O vacancy in the interfacial region of orthorhombic Hf₀.₅Zr₀.₅O₂(100) on amorphous Al₂O₃, 5.1 Å into the amorphous Al2O3 from interface 1, total charge +1, reaction: H in the O vacancy → the vacancy + H on a nearby anion | r2SCAN + harmonic transition-state theory (remark: one path at one site in one model; an end point may not be fully relaxed; only H's modes are counted; no tunnelling; not checked against measurements) | kinetic isotope effect on the forward rate, hydrogen over deuterium (at 125 °C) 1.6 | kinetic isotope effect on the forward rate, hydrogen over deuterium (at 400 °C) 1.5 | kinetic isotope effect on the reverse rate, hydrogen over deuterium (at 125 °C) 4.1 | kinetic isotope effect on the reverse rate, hydrogen over deuterium (at 400 °C) 2.5
ZnO (P63mc) with V on 6.25% of the Zn sites (2.6×10²¹ cm⁻³), periodic array of neutral dopants, at the undoped r2SCAN lattice, no spin-orbit coupling | HSE06 on r2SCAN geometries (remark: not checked against measurements) | shift on doping of the lowest level into which the valence band edge splits (majority spin) -0.646 eV | spectral weight of the lowest level into which the valence band edge splits (majority spin) 8 % | shift on doping of the second-lowest level into which the valence band edge splits (majority spin) -0.054 eV | spectral weight of the second-lowest level into which the valence band edge splits (majority spin) 73 % | shift on doping of the third-lowest level into which the valence band edge splits (majority spin) 5.215 eV | spectral weight of the third-lowest level into which the valence band edge splits (majority spin) 8 %